## BaBiO6SbSr (F-43m, no. 216)
r²SCAN shifted to the HSE06 gap results
static index of refraction (electronic only): 2.11
electronic contribution to the dielectric constant: 4.47
optical constant n at 589 nm: 2.19
Abbe coefficient: 19
direct absorption onset at α = 1 μm⁻¹: 4.07 eV
calculated absorption onset energy minus bandgap: 1.33 eV

## Ba6Te2Se3S (C2/m)
r²SCAN+rVV10 shifted to the HSE06 gap results
static index of refraction (electronic only): 2.24
electronic contribution to the dielectric constant: 5.00
optical constant n at 589 nm: 2.40
long-wavelength Δn: 0.003
birefringence at a wavelength of 589 nm: 0.008
direct absorption onset at α = 1 μm⁻¹: 2.77 eV

## CaO10P2Ti2 (Fdd2, no. 43)
r²SCAN shifted to the HSE06 gap results
static index of refraction (electronic only): 1.91
electronic contribution to the dielectric constant: 3.65
optical constant n at 589 nm: 1.95
long-wavelength Δn: 0.208
birefringence at a wavelength of 589 nm: 0.236
Abbe coefficient: 29

## C10H7N5O2 (Cc, no. 9)
r²SCAN+rVV10 shifted to the HSE06 gap results
static index of refraction (electronic only): 1.89
electronic contribution to the dielectric constant: 3.58
optical constant n at 589 nm: 2.03
long-wavelength Δn: 0.548
birefringence at a wavelength of 589 nm: 0.685
direct absorption onset at α = 1 μm⁻¹: 2.40 eV